{"compound": "monoclinic zirconia", "space_group": "#14", "system": "(F(O)–N(O)) defect complex, charge -1, spin 1/2, on the O site with 4 Zr at a mean 2.21 Å and the O site with 3 Zr at a mean 2.09 Å, about C1 symmetry, nucleus: Zr with 7 O at 2.08 to 2.26 Å, 3.24 Å from the atom with the most spin", "method": "r2SCAN on HSE06 geometries", "remark": "hardly checked against measurements for such a metal; the orbital term is left out, and may be large; the isotropic part lacks core polarization; in a test radical the isotropic part was over 25% off the all-electron value", "axial ⁹¹Zr hyperfine coupling b (A∥ = a + 2b) [MHz]": -6.37}
{"compound": "ordered Hf0.5Zr0.5O2", "space_group": "#7", "system": "(Al(Zr)–N(O)) defect complex, polar orthorhombic phase, Hf and Zr in alternate (001) planes, charge -1, spin 1/2, on the O site with 1 Hf and 2 Zr at a mean 2.11 Å, about C1 symmetry, nucleus: Zr with 6 O at 2.02 to 2.35 Å and 1 N at 2.25 Å, 2.25 Å from the atom with the most spin", "method": "PBEsol on HSE06 geometries", "remark": "the isotropic part lacks core polarization", "axial ⁹¹Zr hyperfine coupling b (A∥ = a + 2b) [MHz]": -0.82}